Relaxed structures from a DFT study of interstitial Li at the Si core of the basal 90° Shockley partial in SiC (P63mc)

They can include metastable forms and reference structures, such as a clean host or a free molecule. Learned potentials proposed many of the starting structures, and made any amorphous part.

The defect in the dipole's cell (C448LiSi448, charge +1), relaxed in r2SCAN:
897
Lattice="19.5304 -20.1947 -1.4829 17.7455 20.1947 1.5496 0 0 12.3107" pbc="T T T"
C 7.012 -2.979 -0.085
Si 5.335 -2.253 -0.105
C 19.105 -17.97 -0.036
Si 20.903 -17.345 -0.037
C 20.984 -15.451 -0.012
C 15.689 -15.425 -0.016
Si 17.463 -14.801 -0.01
Si 22.776 -14.828 -0.004
C 17.499 -12.908 0.012
C 22.814 -12.921 0.022
Si 15.736 -12.276 0.014
Si 21.04 -12.288 0.021
Si 26.389 -12.319 0.046
C 10.428 -10.415 0.024
C 15.735 -10.397 0.033
C 21.051 -10.392 0.041
Si 13.962 -9.778 0.033
Si 19.27 -9.762 0.041
C 8.648 -7.951 0.005
Si 10.42 -7.356 0.038
C 31.817 -5.319 0.028
Si 6.936 -4.852 -0.033
C 33.744 -2.812 -0.007
C 28.19 -2.609 0.021
Si 31.985 -2.147 -0.018
C 26.399 -10.397 0.052
Si 24.618 -9.753 0.05
C 13.94 -7.9 0.052
C 19.248 -7.864 0.061
C 24.615 -7.831 0.065
C 29.976 -7.829 0.054
Si 15.694 -7.259 0.061
Si 21.017 -7.234 0.068
Si 26.4 -7.19 0.067
C 10.412 -5.508 0.062
C 15.642 -5.375 0.086
C 20.961 -5.34 0.09
C 26.388 -5.251 0.079
Si 12.138 -4.819 0.085
Si 17.388 -4.727 0.092
Si 22.721 -4.694 0.104
Si 28.226 -4.641 0.103
C 12.083 -2.934 0.133
C 17.274 -2.835 0.116
C 22.618 -2.799 0.126
Si 15.477 -2.219 0.126
Si 20.782 -2.184 0.12
C 20.572 -0.302 0.139
Si 18.763 0.325 0.13
Si 10.32 -2.407 0.156
Si 26.177 -2.031 0.184
C 15.253 -0.334 0.153
Si 13.425 0.278 0.199
Si 24.031 0.383 0.197
C 25.831 -0.2 0.303
C 9.896 -0.574 0.452
C 8.31 -0.558 1.1
C 29.623 -0.196 1.304
C 4.439 -2.875 1.446
Si 7.891 -2.391 1.441
Si 2.716 -2.213 1.449
C 2.933 -0.318 1.41
Si 4.761 0.292 1.363
Si 31.417 0.389 1.425
C 4.939 2.184 1.428
Si 6.778 2.766 1.437
Si 18.247 -17.332 1.505
C 23.657 -15.471 1.53
C 18.328 -15.441 1.526
Si 14.833 -14.776 1.527
Si 20.111 -14.813 1.531
C 14.856 -12.894 1.549
Si 7.767 -7.349 1.538
C 7.78 -5.494 1.521
C 31.005 -2.762 1.53
Si 34.678 -2.185 1.525
Si 29.223 -2.048 1.512
C 34.883 -0.291 1.488
Si 36.688 0.334 1.499
C 31.587 2.275 1.497
Si 33.363 2.883 1.51
Si 28.166 3.026 1.526
C 6.82 4.676 1.494
C 28.178 4.87 1.54
Si 29.949 5.453 1.538
Si 10.433 10.43 1.544
C 15.802 12.309 1.53
C 21.101 12.284 1.533
Si 17.588 12.931 1.527
Si 22.873 12.888 1.534
Si 12.248 12.969 1.529
C 17.647 14.824 1.505
C 22.909 14.764 1.51
Si 14.109 15.484 1.503
Si 19.439 15.452 1.5
C 19.557 17.349 1.468
Si 17.816 17.996 1.469
C 20.151 -12.913 1.555
C 25.488 -12.946 1.577
Si 13.091 -12.271 1.551
Si 18.382 -12.283 1.555
Si 23.712 -12.297 1.567
C 13.087 -10.405 1.568
C 18.387 -10.394 1.575
C 23.725 -10.389 1.584
Si 11.312 -9.805 1.566
Si 16.611 -9.765 1.576
Si 21.94 -9.757 1.584
Si 27.292 -9.754 1.596
C 11.301 -7.945 1.577
C 16.586 -7.876 1.597
C 21.927 -7.851 1.602
C 27.298 -7.82 1.603
Si 13.052 -7.298 1.593
Si 18.348 -7.244 1.604
Si 23.704 -7.213 1.609
Si 29.089 -7.196 1.6
C 13.018 -5.424 1.62
C 18.291 -5.356 1.626
C 23.664 -5.31 1.628
C 29.116 -5.26 1.61
Si 9.542 -4.917 1.602
Si 14.749 -4.752 1.63
Si 20.046 -4.714 1.634
Si 30.946 -4.663 1.571
Si 25.44 -4.645 1.638
C 10.509 2.085 1.648
C 21.246 2.231 1.646
C 26.429 2.395 1.638
Si 12.303 2.768 1.648
Si 17.698 2.838 1.641
Si 22.982 2.882 1.646
C 12.237 4.672 1.604
C 17.614 4.727 1.611
C 22.919 4.763 1.61
Si 8.627 5.285 1.561
Si 14.02 5.33 1.604
Si 19.377 5.367 1.607
Si 24.662 5.435 1.596
C 8.636 7.218 1.555
C 13.992 7.239 1.579
C 19.339 7.259 1.583
C 24.642 7.303 1.577
C 29.954 7.32 1.558
Si 12.205 7.861 1.57
Si 17.559 7.88 1.578
Si 22.868 7.897 1.579
Si 28.179 7.923 1.562
C 12.208 9.776 1.551
C 17.551 9.771 1.557
C 22.857 9.767 1.562
Si 15.779 10.406 1.551
Si 21.089 10.398 1.556
Si 26.397 10.382 1.565
C 9.558 -3.087 1.667
C 14.65 -2.86 1.662
C 19.93 -2.821 1.656
C 25.335 -2.744 1.683
Si 12.865 -2.26 1.682
Si 18.119 -2.2 1.656
Si 23.468 -2.151 1.676
C 17.917 -0.316 1.67
C 23.213 -0.276 1.721
Si 16.102 0.309 1.683
Si 21.41 0.342 1.683
C 15.936 2.202 1.651
C 12.576 -0.378 1.764
Si 10.704 0.185 1.892
Si 26.623 0.557 1.89
Si 7.493 0.206 2.747
Si 28.835 0.552 2.807
C 5.621 -0.36 2.874
C 19.104 -17.97 3.041
Si 20.903 -17.346 3.041
Si 6.936 -4.852 3.045
C 7.012 -2.979 2.993
Si 5.335 -2.253 2.973
C 32.239 -0.263 2.977
Si 2.076 0.321 2.957
Si 34.041 0.35 3.021
C 7.685 2.105 2.967
C 2.242 2.213 2.98
C 34.206 2.239 3.047
C 29.009 2.396 3.042
Si 4.057 2.826 2.975
Si 30.769 2.946 3.044
Si 5.93 5.33 3.034
C 14.98 14.84 3.045
C 20.291 14.808 3.044
Si 22.073 15.423 3.04
Si 16.785 15.465 3.04
C 16.9 17.363 3.014
C 20.984 -15.451 3.066
C 15.689 -15.425 3.062
Si 17.463 -14.801 3.068
Si 22.776 -14.828 3.073
C 17.499 -12.908 3.09
C 22.814 -12.921 3.1
Si 15.736 -12.276 3.091
Si 21.041 -12.288 3.098
Si 26.389 -12.318 3.124
C 10.428 -10.415 3.101
C 15.735 -10.397 3.111
C 21.051 -10.391 3.118
C 26.399 -10.397 3.13
Si 13.962 -9.778 3.111
Si 19.27 -9.761 3.119
Si 24.618 -9.751 3.128
C 8.648 -7.951 3.083
C 13.94 -7.9 3.129
C 19.249 -7.864 3.139
C 24.616 -7.83 3.143
C 29.979 -7.834 3.135
Si 10.42 -7.356 3.115
Si 15.694 -7.259 3.139
Si 21.019 -7.232 3.145
Si 26.398 -7.182 3.146
C 10.412 -5.508 3.139
C 31.822 -5.321 3.109
Si 28.181 -4.578 3.128
C 33.741 -2.812 3.07
C 28.172 -2.605 3.08
Si 31.977 -2.149 3.057
Si 9.544 2.691 3.139
C 9.528 4.626 3.119
C 14.935 4.71 3.149
C 25.544 4.835 3.136
C 30.812 4.817 3.071
Si 11.32 5.294 3.133
Si 16.708 5.353 3.145
Si 22.028 5.385 3.145
Si 27.3 5.47 3.09
C 11.311 7.219 3.111
C 16.671 7.252 3.121
C 21.995 7.269 3.121
C 27.294 7.328 3.099
Si 9.531 7.861 3.095
Si 14.886 7.871 3.115
Si 20.219 7.885 3.118
Si 25.519 7.915 3.112
C 9.538 9.787 3.084
C 14.884 9.771 3.093
C 20.208 9.768 3.098
C 25.511 9.774 3.105
Si 13.108 10.413 3.087
Si 18.44 10.404 3.092
Si 23.738 10.387 3.098
C 13.129 12.327 3.07
C 18.459 12.299 3.069
C 23.74 12.26 3.079
Si 14.925 12.942 3.066
Si 20.236 12.919 3.068
C 15.642 -5.375 3.164
C 20.966 -5.339 3.166
C 26.385 -5.256 3.159
Si 12.138 -4.819 3.163
Si 17.387 -4.728 3.169
Si 22.731 -4.693 3.176
C 12.083 -2.934 3.211
C 17.274 -2.835 3.193
C 22.612 -2.799 3.206
Si 10.32 -2.407 3.234
Si 15.477 -2.219 3.203
Si 20.783 -2.185 3.199
Si 26.224 -2.069 3.218
C 15.252 -0.334 3.231
C 20.571 -0.303 3.217
Si 18.763 0.324 3.208
C 13.244 2.17 3.2
C 18.603 2.216 3.183
C 23.865 2.262 3.19
Si 15.017 2.818 3.184
Si 20.352 2.854 3.18
Si 25.567 2.977 3.176
C 20.274 4.739 3.151
Si 13.424 0.278 3.276
Si 24.042 0.375 3.274
C 25.839 -0.217 3.379
C 9.896 -0.574 3.53
C 8.31 -0.558 4.178
C 29.622 -0.195 4.38
Si 4.761 0.292 4.441
C 4.439 -2.875 4.524
Si 7.891 -2.391 4.519
Si 2.717 -2.213 4.527
C 2.933 -0.318 4.487
Si 31.415 0.388 4.502
C 4.939 2.184 4.506
Si 6.778 2.766 4.515
C 19.558 17.349 4.546
Si 17.816 17.996 4.546
C 18.009 19.892 4.519
Si 18.247 -17.332 4.582
C 23.657 -15.471 4.608
C 18.328 -15.441 4.603
Si 14.833 -14.776 4.605
Si 20.111 -14.812 4.608
C 14.856 -12.894 4.627
C 20.151 -12.913 4.632
Si 13.091 -12.27 4.628
Si 18.382 -12.283 4.633
Si 23.712 -12.297 4.645
C 13.087 -10.405 4.645
Si 11.312 -9.805 4.643
Si 7.767 -7.349 4.615
C 7.78 -5.494 4.598
Si 30.933 -4.661 4.641
C 31.002 -2.76 4.607
Si 34.676 -2.185 4.602
Si 29.215 -2.049 4.578
C 34.882 -0.291 4.565
Si 36.688 0.334 4.576
C 31.587 2.275 4.575
Si 33.362 2.883 4.588
Si 28.166 3.024 4.603
C 6.82 4.676 4.572
C 28.178 4.87 4.618
Si 8.627 5.284 4.639
Si 29.948 5.453 4.616
C 8.636 7.218 4.633
C 29.954 7.32 4.636
Si 12.206 7.86 4.648
Si 28.179 7.923 4.64
C 12.209 9.775 4.629
C 17.552 9.771 4.634
C 22.857 9.768 4.64
Si 10.434 10.429 4.624
Si 15.779 10.406 4.628
Si 21.089 10.398 4.633
Si 26.397 10.382 4.643
C 15.803 12.309 4.607
C 21.101 12.284 4.611
Si 17.588 12.931 4.604
Si 22.873 12.888 4.612
Si 12.249 12.969 4.608
C 17.648 14.824 4.582
C 22.91 14.764 4.588
Si 14.11 15.484 4.582
Si 19.439 15.452 4.577
C 25.488 -12.946 4.655
C 18.387 -10.394 4.653
C 23.725 -10.389 4.662
Si 16.612 -9.765 4.654
Si 21.941 -9.756 4.661
Si 27.292 -9.752 4.673
C 11.301 -7.945 4.654
C 16.587 -7.875 4.674
C 21.927 -7.85 4.68
C 27.298 -7.819 4.68
Si 13.052 -7.298 4.67
Si 18.349 -7.244 4.681
Si 23.704 -7.211 4.685
Si 29.083 -7.179 4.668
C 13.018 -5.424 4.697
C 18.292 -5.356 4.704
C 23.664 -5.309 4.706
C 29.098 -5.24 4.656
Si 9.542 -4.917 4.679
Si 14.749 -4.752 4.707
Si 20.048 -4.714 4.71
Si 25.442 -4.645 4.709
C 9.558 -3.087 4.744
C 14.65 -2.86 4.74
C 19.927 -2.821 4.733
C 25.348 -2.745 4.745
Si 18.118 -2.201 4.734
Si 23.478 -2.153 4.746
C 17.916 -0.316 4.747
C 10.509 2.085 4.726
C 15.936 2.202 4.728
C 21.246 2.231 4.724
C 26.429 2.393 4.715
Si 12.303 2.768 4.725
Si 17.697 2.838 4.718
Si 22.983 2.881 4.722
C 12.237 4.672 4.682
C 17.613 4.726 4.689
C 22.92 4.763 4.688
Si 14.02 5.33 4.681
Si 19.377 5.367 4.685
Si 24.661 5.435 4.673
C 13.993 7.238 4.657
C 19.339 7.258 4.661
C 24.642 7.303 4.655
Si 17.559 7.88 4.656
Si 22.868 7.897 4.656
Si 12.865 -2.26 4.76
C 12.576 -0.378 4.842
C 23.215 -0.277 4.797
Si 16.101 0.309 4.76
Si 21.411 0.342 4.759
Si 10.704 0.185 4.97
Si 26.622 0.551 4.96
Si 7.493 0.206 5.824
Si 28.833 0.551 5.882
C 5.621 -0.36 5.952
Si 2.076 0.321 6.035
C 7.685 2.105 6.045
C 19.105 -17.97 6.119
Si 20.903 -17.345 6.119
C 20.984 -15.451 6.143
C 15.689 -15.425 6.14
Si 17.463 -14.801 6.145
Si 6.936 -4.852 6.122
C 7.012 -2.979 6.071
C 33.74 -2.812 6.146
Si 5.335 -2.253 6.051
Si 31.976 -2.149 6.129
C 32.239 -0.263 6.054
Si 34.04 0.35 6.098
C 2.242 2.213 6.058
C 34.206 2.239 6.124
C 29.008 2.395 6.12
Si 4.057 2.826 6.053
Si 30.769 2.946 6.121
C 30.812 4.817 6.149
Si 5.93 5.331 6.112
C 13.132 12.325 6.148
C 18.459 12.299 6.147
Si 14.926 12.942 6.143
Si 20.236 12.919 6.145
C 14.983 14.839 6.122
C 20.291 14.808 6.121
Si 22.073 15.423 6.118
Si 16.786 15.465 6.117
C 16.899 17.363 6.091
Si 22.776 -14.828 6.151
C 17.499 -12.908 6.168
C 22.814 -12.921 6.178
Si 15.736 -12.276 6.169
Si 21.041 -12.288 6.176
Si 26.389 -12.318 6.201
C 10.428 -10.415 6.179
C 15.735 -10.397 6.188
C 21.051 -10.391 6.195
C 26.399 -10.397 6.207
Si 13.962 -9.778 6.188
Si 19.27 -9.761 6.196
Si 24.618 -9.75 6.205
C 8.648 -7.951 6.16
C 13.94 -7.9 6.207
C 19.249 -7.864 6.216
C 24.616 -7.83 6.221
C 29.979 -7.834 6.203
Si 10.42 -7.356 6.193
Si 15.694 -7.259 6.216
Si 21.019 -7.232 6.222
Si 26.398 -7.181 6.221
C 10.412 -5.508 6.217
C 15.642 -5.375 6.241
C 20.965 -5.339 6.244
C 26.385 -5.255 6.237
C 31.821 -5.321 6.179
Si 12.138 -4.819 6.24
Si 17.387 -4.728 6.246
Si 22.731 -4.693 6.249
Si 28.181 -4.578 6.181
C 28.17 -2.604 6.159
Si 9.544 2.691 6.217
C 9.528 4.626 6.196
C 14.935 4.71 6.227
C 20.274 4.739 6.228
C 25.544 4.835 6.213
Si 11.32 5.294 6.211
Si 16.708 5.353 6.223
Si 22.028 5.385 6.222
Si 27.3 5.47 6.167
C 11.311 7.219 6.189
C 16.672 7.252 6.198
C 21.995 7.269 6.199
C 27.294 7.328 6.177
Si 9.531 7.86 6.173
Si 14.886 7.871 6.192
Si 20.219 7.885 6.196
Si 25.519 7.915 6.19
C 9.537 9.784 6.161
C 14.884 9.771 6.171
C 20.208 9.768 6.176
C 25.511 9.774 6.183
Si 13.109 10.412 6.165
Si 18.44 10.404 6.17
Si 23.738 10.388 6.176
C 23.74 12.26 6.156
C 12.083 -2.934 6.288
C 17.274 -2.835 6.271
C 22.61 -2.799 6.276
Si 10.32 -2.407 6.312
Si 15.477 -2.218 6.281
Si 20.781 -2.185 6.273
Si 26.222 -2.068 6.276
C 15.252 -0.334 6.308
C 20.57 -0.303 6.293
Si 18.762 0.325 6.284
Si 24.04 0.376 6.348
C 13.244 2.17 6.277
C 18.602 2.216 6.261
C 23.865 2.263 6.268
Si 15.017 2.818 6.262
Si 20.352 2.854 6.257
Si 25.566 2.977 6.25
Si 13.425 0.278 6.354
C 25.838 -0.216 6.454
C 9.896 -0.574 6.608
C 8.31 -0.558 7.255
C 29.621 -0.195 7.46
Si 4.761 0.292 7.519
C 4.439 -2.875 7.602
Si 7.891 -2.391 7.597
Si 2.716 -2.213 7.604
Si 29.22 -2.048 7.647
C 2.933 -0.318 7.565
C 34.883 -0.291 7.642
Si 31.416 0.389 7.579
C 4.939 2.184 7.583
Si 6.778 2.766 7.593
C 6.82 4.676 7.649
C 19.558 17.349 7.623
Si 17.816 17.996 7.623
C 18.009 19.892 7.597
Si 18.248 -17.332 7.66
C 23.657 -15.471 7.686
C 18.329 -15.441 7.681
Si 14.834 -14.775 7.682
Si 20.111 -14.812 7.686
C 14.856 -12.894 7.704
C 20.151 -12.913 7.71
C 25.488 -12.946 7.732
Si 13.091 -12.27 7.706
Si 18.382 -12.283 7.71
Si 23.712 -12.297 7.722
C 13.087 -10.405 7.723
C 18.387 -10.394 7.73
C 23.725 -10.389 7.739
Si 11.312 -9.805 7.721
Si 16.612 -9.765 7.731
Si 21.94 -9.757 7.739
Si 27.292 -9.754 7.749
C 11.301 -7.945 7.732
Si 7.767 -7.349 7.693
Si 13.052 -7.298 7.748
Si 29.088 -7.195 7.736
C 7.78 -5.494 7.676
C 29.114 -5.258 7.703
Si 30.945 -4.663 7.711
C 31.004 -2.762 7.684
Si 34.678 -2.185 7.677
Si 36.688 0.334 7.653
C 31.587 2.275 7.652
Si 33.363 2.883 7.665
Si 28.167 3.027 7.679
C 28.178 4.871 7.695
Si 8.627 5.284 7.717
Si 29.949 5.454 7.693
C 8.636 7.218 7.711
C 13.993 7.238 7.734
C 19.339 7.258 7.738
C 24.642 7.303 7.732
C 29.954 7.321 7.714
Si 12.206 7.86 7.725
Si 17.559 7.879 7.734
Si 22.868 7.897 7.734
Si 28.179 7.923 7.717
C 12.209 9.775 7.706
C 17.552 9.771 7.712
C 22.857 9.767 7.717
Si 10.434 10.429 7.697
Si 15.779 10.406 7.706
Si 21.089 10.398 7.711
Si 26.397 10.382 7.721
C 15.803 12.308 7.685
C 21.101 12.284 7.689
Si 17.588 12.931 7.682
Si 22.873 12.888 7.69
Si 12.249 12.969 7.682
C 17.648 14.824 7.66
C 22.91 14.764 7.666
Si 14.109 15.484 7.656
Si 19.439 15.452 7.655
C 16.586 -7.875 7.752
C 21.927 -7.851 7.758
C 27.298 -7.819 7.757
Si 18.348 -7.244 7.758
Si 23.703 -7.212 7.761
C 13.018 -5.424 7.775
C 18.291 -5.356 7.781
C 23.663 -5.309 7.784
Si 9.542 -4.917 7.757
Si 14.749 -4.752 7.785
Si 20.046 -4.714 7.785
Si 25.439 -4.644 7.781
C 9.558 -3.087 7.822
C 14.65 -2.86 7.817
C 19.93 -2.821 7.811
C 25.329 -2.742 7.802
Si 12.865 -2.26 7.837
Si 18.119 -2.2 7.811
Si 23.462 -2.15 7.814
C 17.916 -0.316 7.825
Si 16.102 0.309 7.838
Si 21.407 0.343 7.834
C 10.509 2.085 7.804
C 15.936 2.202 7.806
C 21.245 2.232 7.801
C 26.429 2.397 7.791
Si 12.303 2.768 7.803
Si 17.697 2.838 7.795
Si 22.981 2.884 7.798
C 12.237 4.672 7.76
C 17.614 4.726 7.767
C 22.919 4.764 7.765
Si 14.02 5.33 7.759
Si 19.377 5.367 7.762
Si 24.661 5.435 7.75
C 12.576 -0.378 7.92
C 23.209 -0.275 7.872
Si 10.704 0.185 8.048
Si 26.621 0.56 8.029
Si 7.493 0.206 8.902
C 5.621 -0.36 9.029
Si 28.832 0.556 8.959
C 7.012 -2.979 9.148
Si 5.335 -2.253 9.128
C 32.242 -0.262 9.131
Si 2.076 0.321 9.112
C 7.685 2.105 9.122
C 2.242 2.213 9.136
Si 4.057 2.826 9.13
C 19.105 -17.97 9.196
Si 20.903 -17.345 9.196
C 20.984 -15.451 9.221
C 15.69 -15.424 9.217
Si 17.464 -14.801 9.223
Si 22.776 -14.828 9.228
C 17.499 -12.908 9.245
Si 15.736 -12.276 9.247
C 8.648 -7.951 9.238
Si 6.936 -4.852 9.2
Si 28.223 -4.639 9.209
C 33.745 -2.813 9.223
C 28.183 -2.608 9.231
Si 31.986 -2.147 9.203
Si 34.043 0.351 9.175
C 34.207 2.24 9.202
C 29.008 2.397 9.197
Si 30.769 2.947 9.198
C 30.812 4.817 9.227
Si 5.93 5.331 9.189
Si 27.299 5.47 9.245
C 9.538 9.787 9.238
C 14.884 9.771 9.249
Si 13.108 10.413 9.242
Si 18.44 10.404 9.247
C 13.13 12.327 9.225
C 18.459 12.299 9.225
C 23.74 12.26 9.234
Si 14.925 12.942 9.22
Si 20.236 12.919 9.223
C 14.98 14.84 9.199
C 20.291 14.808 9.199
Si 22.073 15.423 9.196
Si 16.785 15.465 9.195
C 16.9 17.363 9.168
C 22.814 -12.921 9.255
Si 21.04 -12.288 9.253
Si 26.389 -12.319 9.279
C 10.428 -10.415 9.257
C 15.735 -10.397 9.266
C 21.051 -10.392 9.272
C 26.399 -10.397 9.285
Si 13.962 -9.778 9.266
Si 19.27 -9.762 9.274
Si 24.618 -9.753 9.282
C 13.94 -7.9 9.284
C 19.248 -7.864 9.294
C 24.615 -7.83 9.298
C 29.976 -7.828 9.284
Si 10.42 -7.356 9.271
Si 15.694 -7.259 9.294
Si 21.017 -7.234 9.299
Si 26.4 -7.189 9.3
C 10.412 -5.508 9.295
C 15.642 -5.375 9.319
C 20.961 -5.34 9.32
C 31.817 -5.319 9.259
C 26.387 -5.249 9.317
Si 12.138 -4.819 9.318
Si 17.388 -4.727 9.324
Si 22.722 -4.693 9.321
C 17.274 -2.835 9.349
Si 26.153 -2.014 9.303
C 18.602 2.216 9.339
C 23.86 2.268 9.345
Si 9.544 2.691 9.294
Si 15.017 2.818 9.339
Si 20.352 2.854 9.335
Si 25.566 2.977 9.329
C 9.528 4.626 9.274
C 14.935 4.71 9.304
C 20.274 4.739 9.306
C 25.544 4.834 9.291
Si 11.32 5.294 9.289
Si 16.708 5.353 9.3
Si 22.028 5.385 9.3
C 11.311 7.219 9.266
C 16.672 7.252 9.276
C 21.995 7.269 9.277
C 27.294 7.328 9.255
Si 9.531 7.861 9.25
Si 14.886 7.871 9.27
Si 20.219 7.885 9.274
Si 25.519 7.915 9.267
C 20.208 9.768 9.253
C 25.511 9.774 9.261
Si 23.738 10.387 9.254
C 12.083 -2.934 9.366
C 22.617 -2.799 9.358
Si 10.32 -2.407 9.389
Si 15.477 -2.218 9.358
Si 20.782 -2.184 9.353
C 15.253 -0.334 9.386
C 20.571 -0.302 9.371
Si 13.425 0.278 9.432
Si 18.762 0.325 9.362
Si 24.025 0.386 9.423
C 13.244 2.17 9.355
C 25.821 -0.194 9.525
C 9.896 -0.574 9.685
C 8.31 -0.558 10.333
C 29.632 -0.18 10.536
C 2.933 -0.318 10.642
Si 4.761 0.293 10.596
Si 18.248 -17.332 10.738
C 4.439 -2.875 10.679
Si 7.891 -2.391 10.674
Si 2.716 -2.213 10.682
Si 29.278 -2.019 10.726
C 34.883 -0.291 10.72
Si 36.688 0.334 10.731
Si 31.426 0.395 10.658
C 4.939 2.184 10.661
C 31.589 2.278 10.73
Si 6.778 2.766 10.67
Si 33.365 2.885 10.743
C 6.82 4.676 10.727
C 17.647 14.824 10.738
C 22.909 14.764 10.743
Si 14.109 15.484 10.735
Si 19.439 15.452 10.733
C 19.557 17.349 10.701
Si 17.816 17.996 10.701
C 18.009 19.892 10.674
C 23.657 -15.471 10.763
C 18.329 -15.441 10.759
Si 14.833 -14.776 10.76
Si 20.111 -14.813 10.764
C 14.856 -12.894 10.782
C 20.151 -12.913 10.788
C 25.488 -12.946 10.81
Si 13.091 -12.271 10.784
Si 18.382 -12.283 10.788
Si 23.712 -12.298 10.8
C 13.087 -10.405 10.801
C 18.387 -10.394 10.808
C 23.724 -10.389 10.817
Si 11.312 -9.805 10.799
Si 16.611 -9.765 10.809
Si 21.938 -9.76 10.816
Si 27.292 -9.755 10.828
C 11.301 -7.945 10.81
C 16.586 -7.875 10.83
C 21.922 -7.855 10.835
C 27.297 -7.821 10.835
Si 7.767 -7.349 10.771
Si 13.052 -7.298 10.825
Si 18.348 -7.244 10.836
Si 23.696 -7.228 10.841
Si 29.084 -7.188 10.823
C 7.78 -5.494 10.754
C 29.095 -5.238 10.811
Si 9.542 -4.917 10.835
Si 30.94 -4.662 10.796
Li 27.254 -3.336 10.815
C 31.023 -2.76 10.761
Si 34.678 -2.184 10.757
Si 28.166 3.025 10.757
C 12.237 4.672 10.837
C 17.614 4.727 10.844
C 22.919 4.765 10.843
C 28.178 4.87 10.773
Si 8.627 5.285 10.794
Si 14.02 5.33 10.837
Si 19.377 5.367 10.84
Si 24.661 5.435 10.829
Si 29.948 5.453 10.771
C 8.636 7.219 10.788
C 13.992 7.239 10.812
C 19.339 7.259 10.816
C 24.642 7.303 10.81
C 29.953 7.32 10.791
Si 12.205 7.861 10.803
Si 17.559 7.88 10.811
Si 22.868 7.897 10.812
Si 28.179 7.923 10.795
C 12.208 9.776 10.784
C 17.551 9.771 10.79
C 22.857 9.767 10.795
Si 10.433 10.43 10.777
Si 15.779 10.406 10.784
Si 21.089 10.398 10.789
Si 26.397 10.382 10.798
C 15.802 12.309 10.763
C 21.101 12.284 10.766
Si 17.588 12.931 10.76
Si 22.873 12.888 10.767
Si 12.248 12.97 10.761
C 13.018 -5.424 10.853
C 18.292 -5.356 10.859
C 23.635 -5.324 10.862
Si 14.749 -4.752 10.863
Si 20.046 -4.714 10.865
Si 25.383 -4.694 10.866
C 9.558 -3.087 10.899
C 14.65 -2.859 10.895
C 19.93 -2.821 10.889
C 25.353 -2.745 10.897
Si 12.866 -2.26 10.915
Si 18.119 -2.2 10.889
Si 23.466 -2.149 10.902
C 17.917 -0.316 10.903
Si 16.102 0.309 10.916
Si 21.408 0.343 10.915
C 10.509 2.085 10.881
C 15.936 2.202 10.883
C 21.245 2.231 10.879
C 26.428 2.391 10.87
Si 12.303 2.768 10.881
Si 17.697 2.838 10.873
Si 22.98 2.885 10.878
C 12.576 -0.378 10.997
C 23.214 -0.275 10.953
Si 10.704 0.185 11.125
Si 26.621 0.552 11.113
Si 7.493 0.206 11.98
Si 28.835 0.552 12.043
C 5.621 -0.36 12.107
C 32.242 -0.262 12.211
Si 2.076 0.321 12.19
C 7.685 2.105 12.2
C 2.242 2.213 12.213
Si 4.057 2.826 12.208
C 16.9 17.363 12.246
Si 34.043 0.351 12.255
C 34.207 2.24 12.28
C 29.007 2.395 12.275
Si 30.769 2.946 12.277
C 30.811 4.816 12.304
Si 5.93 5.33 12.267
Si 27.3 5.47 12.323
C 11.311 7.219 12.344
C 27.294 7.328 12.332
Si 9.531 7.861 12.328
Si 14.885 7.871 12.348
Si 25.519 7.915 12.345
C 9.538 9.787 12.317
C 14.883 9.772 12.326
C 20.208 9.768 12.331
C 25.511 9.774 12.338
Si 13.108 10.413 12.32
Si 18.439 10.404 12.325
Si 23.738 10.387 12.331
C 13.129 12.327 12.303
C 18.459 12.299 12.302
C 23.74 12.26 12.312
Si 14.925 12.942 12.298
Si 20.236 12.919 12.301
C 14.98 14.84 12.278
C 20.291 14.808 12.277
Si 22.073 15.423 12.273
Si 16.785 15.465 12.273
C 13.244 2.17 12.433
C 18.603 2.216 12.417
C 23.862 2.266 12.423
Si 9.544 2.691 12.372
Si 15.017 2.818 12.417
Si 20.352 2.854 12.413
Si 25.566 2.976 12.408
C 9.528 4.626 12.351
C 14.935 4.71 12.382
C 20.274 4.739 12.384
C 25.544 4.834 12.368
Si 11.32 5.294 12.366
Si 16.708 5.353 12.378
Si 22.028 5.385 12.378
C 16.671 7.252 12.354
C 21.995 7.269 12.355
Si 20.219 7.885 12.352
C 18.009 19.892 13.752
